Compound & Space group & Theory & Formation energy [eV per atom] \\
\hline
PtSTe & F-43m & r2SCAN meta-GGA & -0.4 \\
pseudobrookite-type Sc₂TiO₅ & - & r2SCAN meta-GGA & -3.7 \\